Simulation summary

harmonic transition-state theory on RPBE//rev-vdW-DF2 run on reaction (MeCp)* → cyclo[C(CH2)CHCHCHCH]* + H* on Ir(111) finished: log10 of the forward rate constant in s⁻¹ at 200 °C = 7.5, log10 of the forward rate constant in s⁻¹ at 300 °C = 8.5, log10 of the forward rate constant in s⁻¹ at 400 °C = 9.3, log₁₀(k_−1/s⁻¹), reverse step, per site with θ = 1 for each reacting adsorbate, T = 300 °C = 4.8
r2SCAN run on a-InGaZnO4 (low density, 5.53 g/cc), In atom (bonded to 6 O at 2.08 to 2.56 Å), no defects, quench #5 (remark: such values missed their lab check, which had only other elements; a learned potential made the glass) finished: quadrupole coupling constant C_Q of ¹¹⁵In = -289 MHz, asymmetry parameter of the nuclear quadrupole interaction = 0.75
rev-vdW-DF2//r2SCAN+rVV10 run on butanal adsorbed on amorphous Si3N4 with 4.3 NH2 and 4.3 NH per nm², molecular adsorption, coverage 0.86 nm⁻² (remark: not checked against measurements; one small patch, and a learned potential made the glass; the surface is metastable, as it has a lower form; at best metastable, as a reacted form is lower in r2SCAN+rVV10) finished: adsorption energy, defined as E(adsorbate/surface) − E(surface) − E(free adsorbate) = -0.69 eV
PBEsol run on zinc blende boron phosphide (space group F-43m), silicon interstitial, charge state +2 (remark: from a small supercell, whose images affect the defect strongly; the force constants are rough) finished: direction-independent on-site spring constant k of silicon = 16.3 eV/Å²